formula & space group & functional & result \\
\hline
Ti2PdGe2 & P4/mbm & GGA-PBEsol & c33 198.4 GPa; c44 105.6 GPa; maximum phonon frequency at Γ (simulation cell) 319.8 cm-1; polycrystalline Poisson's ratio ν (Hill average) 0.272; polycrystalline longitudinal sound velocity 5.928 km s⁻¹; transverse sound velocity vt of the polycrystalline aggregate 3.316 km s⁻¹ \\
Al6RuSi2 & P-62m, #189 & GGA-PBEsol & c33 157.8 GPa; c44 55.46 GPa; polycrystalline Poisson's ratio ν (Hill average) 0.263; polycrystalline longitudinal sound velocity 7.085 km s⁻¹; transverse sound velocity vt of the polycrystalline aggregate 4.019 km s⁻¹; elastic-constant Debye temperature TD 531.1 K \\
Sc3Ru3BP2 & P-62m & GGA-PBEsol & c33 250.7 GPa; c44 134.1 GPa; polycrystalline Poisson's ratio ν (Hill average) 0.244; polycrystalline longitudinal sound velocity 7.124 km s⁻¹; transverse sound velocity vt of the polycrystalline aggregate 4.143 km s⁻¹; elastic-constant Debye temperature TD 571.0 K \\
Hf3CaN4 & P63/mmc, #194 & GGA-PBEsol & c33 423.6 GPa; c44 143.8 GPa; polycrystalline Poisson's ratio ν (Hill average) 0.220 \\
LaCa4Se5 & I4/mmm, #139 & GGA-PBEsol & c33 129.9 GPa; c44 25.30 GPa; polycrystalline Poisson's ratio ν (Hill average) 0.245; polycrystalline longitudinal sound velocity 4.823 km s⁻¹; transverse sound velocity vt of the polycrystalline aggregate 2.802 km s⁻¹; elastic-constant Debye temperature TD 313.6 K \\
AlZnNi4Zr2 & P-3m1, #164 & GGA-PBEsol & c33 248.6 GPa; c44 56.36 GPa; polycrystalline Poisson's ratio ν (Hill average) 0.335; polycrystalline longitudinal sound velocity 5.685 km s⁻¹; transverse sound velocity vt of the polycrystalline aggregate 2.830 km s⁻¹; elastic-constant Debye temperature TD 390.9 K \\
Ag7Pd2Ba3 & R-3m, #166 & GGA-PBEsol & c33 96.00 GPa; c44 21.18 GPa; polycrystalline Poisson's ratio ν (Hill average) 0.350; polycrystalline longitudinal sound velocity 3.294 km s⁻¹; transverse sound velocity vt of the polycrystalline aggregate 1.580 km s⁻¹; elastic-constant Debye temperature TD 188.2 K \\
Ga3Co2Ti3 & P-62m, #189 & GGA-PBEsol & c33 215.5 GPa; c44 95.56 GPa; polycrystalline Poisson's ratio ν (Hill average) 0.277; polycrystalline longitudinal sound velocity 6.081 km s⁻¹; transverse sound velocity vt of the polycrystalline aggregate 3.378 km s⁻¹; elastic-constant Debye temperature TD 465.5 K \\
AlZnCa6 & I4/mmm, #139 & GGA-PBEsol & c33 33.19 GPa; c44 20.82 GPa; polycrystalline Poisson's ratio ν (Hill average) 0.236; polycrystalline longitudinal sound velocity 4.628 km s⁻¹; transverse sound velocity vt of the polycrystalline aggregate 2.721 km s⁻¹; elastic-constant Debye temperature TD 282.0 K \\
AuPt2Sr6 & P-31m, #162 & GGA-PBEsol & c33 41.48 GPa; c44 14.06 GPa; polycrystalline Poisson's ratio ν (Hill average) 0.317; polycrystalline longitudinal sound velocity 2.839 km s⁻¹; transverse sound velocity vt of the polycrystalline aggregate 1.469 km s⁻¹; elastic-constant Debye temperature TD 146.6 K \\
PtAuGa2 & P-3m1 & GGA-PBEsol & c33 307.5 GPa; c44 47.84 GPa; polycrystalline Poisson's ratio ν (Hill average) 0.415 \\
InK3F4 & R3m, #160 & GGA-PBEsol & c33 42.70 GPa; c44 12.39 GPa; maximum phonon frequency at Γ (simulation cell) 248.7 cm-1; polycrystalline Poisson's ratio ν (Hill average) 0.322; polycrystalline longitudinal sound velocity 3.598 km s⁻¹; transverse sound velocity vt of the polycrystalline aggregate 1.845 km s⁻¹ \\
ZnAuLa2Si2 & P-6m2, #187 & GGA-PBEsol & c33 103.9 GPa; c44 48.85 GPa; polycrystalline Poisson's ratio ν (Hill average) 0.283; polycrystalline longitudinal sound velocity 4.496 km s⁻¹; transverse sound velocity vt of the polycrystalline aggregate 2.474 km s⁻¹; elastic-constant Debye temperature TD 291.5 K \\
Zn6RuCa2 & P-3m1, #164 & GGA-PBEsol & c33 107.0 GPa; c44 34.24 GPa; polycrystalline Poisson's ratio ν (Hill average) 0.324; polycrystalline longitudinal sound velocity 4.284 km s⁻¹; transverse sound velocity vt of the polycrystalline aggregate 2.186 km s⁻¹; elastic-constant Debye temperature TD 280.8 K \\
Pd5BiSe2 & I4/mmm & rVV10 & c33 50.41 GPa; c44 19.17 GPa; polycrystalline Poisson's ratio ν (Hill average) 0.356 \\
Rh2CaGe2 & P4/nmm, #129 & GGA-PBEsol & c33 169.7 GPa; c44 36.85 GPa; polycrystalline Poisson's ratio ν (Hill average) 0.373; polycrystalline longitudinal sound velocity 4.913 km s⁻¹; transverse sound velocity vt of the polycrystalline aggregate 2.212 km s⁻¹; elastic-constant Debye temperature TD 285.8 K \\
Bi3La4Te & I4/mmm, #139 & GGA-PBEsol & c33 141.4 GPa; c44 16.17 GPa; polycrystalline Poisson's ratio ν (Hill average) 0.275 \\
Cr2La2CSi2 & I4/mmm, #139 & GGA-PBEsol & c33 54.79 GPa; c44 35.22 GPa; polycrystalline Poisson's ratio ν (Hill average) 0.172; polycrystalline longitudinal sound velocity 4.729 km s⁻¹; transverse sound velocity vt of the polycrystalline aggregate 2.976 km s⁻¹; elastic-constant Debye temperature TD 373.6 K \\
ZnAg4Ca5 & P4/mmm, #123 & GGA-PBEsol & c33 56.59 GPa; c44 22.16 GPa; polycrystalline Poisson's ratio ν (Hill average) 0.329; polycrystalline longitudinal sound velocity 3.601 km s⁻¹; transverse sound velocity vt of the polycrystalline aggregate 1.820 km s⁻¹; elastic-constant Debye temperature TD 210.6 K \\
Hf3ZrIr4Sb4 & P-42m & GGA-PBEsol & c33 238.9 GPa; c44 60.54 GPa; maximum phonon frequency at Γ (simulation cell) 230.8 cm-1; excess enthalpy over a mechanical mixture of P-42m HfIrSb and P-42m ZrIrSb 13.09 meV per atom; polycrystalline Poisson's ratio ν (Hill average) 0.318; polycrystalline longitudinal sound velocity 4.405 km s⁻¹ \\
RuMnLaP2 & I-4m2, #119 & GGA-PBEsol & c33 110.2 GPa; c44 89.04 GPa; polycrystalline Poisson's ratio ν (Hill average) 0.237; polycrystalline longitudinal sound velocity 5.566 km s⁻¹; transverse sound velocity vt of the polycrystalline aggregate 3.267 km s⁻¹; elastic-constant Debye temperature TD 426.5 K \\
Cr4ZnC2P & P-6m2 & GGA-PBEsol & c33 351.6 GPa; c44 129.3 GPa; polycrystalline Poisson's ratio ν (Hill average) 0.261; polycrystalline longitudinal sound velocity 7.553 km s⁻¹; transverse sound velocity vt of the polycrystalline aggregate 4.295 km s⁻¹; elastic-constant Debye temperature TD 650.6 K \\
MoAgLiO4 & I-4, #82 & GGA-PBEsol & c33 60.71 GPa; c44 13.54 GPa; polycrystalline Poisson's ratio ν (Hill average) 0.380; polycrystalline longitudinal sound velocity 3.512 km s⁻¹; transverse sound velocity vt of the polycrystalline aggregate 1.544 km s⁻¹; elastic-constant Debye temperature TD 208.5 K \\
AlWMo2 & P4/mmm, #123 & GGA-PBEsol & c33 310.4 GPa; c44 90.98 GPa; polycrystalline Poisson's ratio ν (Hill average) 0.346; polycrystalline longitudinal sound velocity 5.559 km s⁻¹; transverse sound velocity vt of the polycrystalline aggregate 2.699 km s⁻¹; elastic-constant Debye temperature TD 364.2 K \\
Pt2NiSi4 & R-3m & GGA-PBEsol & c33 366.6 GPa; c44 57.71 GPa; polycrystalline Poisson's ratio ν (Hill average) 0.385; polycrystalline longitudinal sound velocity 5.119 km s⁻¹; transverse sound velocity vt of the polycrystalline aggregate 2.216 km s⁻¹; elastic-constant Debye temperature TD 303.6 K \\
InSbTe2 & R3m, #160 & r2SCAN meta-GGA & c33 26.49 GPa; c44 9.84 GPa; polycrystalline Poisson's ratio ν (Hill average) 0.274; polycrystalline longitudinal sound velocity 2.507 km s⁻¹; transverse sound velocity vt of the polycrystalline aggregate 1.398 km s⁻¹; elastic-constant Debye temperature TD 143.1 K \\
SrB2C2 & I4/mcm, #140 & GAM & c33 157.6 GPa; c44 53.48 GPa; polycrystalline Poisson's ratio ν (Hill average) 0.211; polycrystalline longitudinal sound velocity 8.254 km s⁻¹; transverse sound velocity vt of the polycrystalline aggregate 4.995 km s⁻¹; elastic-constant Debye temperature TD 718.9 K \\
HfTi2CN2 & P-3m1, #164 & HSE06 hybrid DFT & c33 526.9 GPa; c44 212.2 GPa; polycrystalline Poisson's ratio ν (Hill average) 0.213 \\
GaZn2Ca3 & P4/mmm, #123 & GGA-PBEsol & c33 64.79 GPa; c44 38.95 GPa; polycrystalline Poisson's ratio ν (Hill average) 0.220; polycrystalline longitudinal sound velocity 4.466 km s⁻¹; transverse sound velocity vt of the polycrystalline aggregate 2.675 km s⁻¹; elastic-constant Debye temperature TD 307.2 K \\
AuRhBa2N & P4/mmm, #123 & r2SCAN meta-GGA & c33 249.8 GPa; c44 17.76 GPa; polycrystalline Poisson's ratio ν (Hill average) 0.306; polycrystalline longitudinal sound velocity 3.648 km s⁻¹; transverse sound velocity vt of the polycrystalline aggregate 1.929 km s⁻¹; elastic-constant Debye temperature TD 219.7 K \\
CoFeCaC2 & I-4m2, #119 & HISS & c33 210.5 GPa; c44 32.16 GPa; polycrystalline Poisson's ratio ν (Hill average) 0.252 \\
Rh6BaSi4 & P-6m2, #187 & GGA-PBEsol & c33 287.2 GPa; c44 101.4 GPa; polycrystalline Poisson's ratio ν (Hill average) 0.303 \\